Crystal & Space group & System & Functional & Remark & Result \\
\hline
Li3Pb(111) surface & Fm-3m & - & RPBE & on (111), next to Li and Pb & DFT-RPBE H2 dissociation barrier starting from the gas-phase molecule 0.77 eV; E_TS for H2 dissociation in RPBE 0.77 eV; DFT-RPBE energy of side-by-side H2 dissociation products 0.15 eV \\
Ti2SiC & P63/mmc & (10-10) surface & RPBE & on (10−10), next to Si and Ti & DFT-RPBE H2 dissociation barrier starting from the gas-phase molecule 0.56 eV; DFT-RPBE H2 dissociation barrier relative to the adsorbed molecule 0.71 eV; E_TS for H2 dissociation in RPBE 0.56 eV; DFT-RPBE energy of side-by-side H2 dissociation products 0.17 eV \\
Na2O & Fm-3m & (111) surface & the study of a molecule's splitting in DFT (RPBE, on a path from the gas that only a learned potential relaxed) & on (111) & DFT-RPBE H2 dissociation barrier starting from the gas-phase molecule 0.00 eV \\
HfMoN(001) surface & P4/nmm & - & RPBE & on (001), next to Hf and N & DFT-RPBE H2 dissociation barrier starting from the gas-phase molecule 0.785 eV; E_TS for H2 dissociation in RPBE 0.78 eV; DFT-RPBE energy of side-by-side H2 dissociation products 0.72 eV \\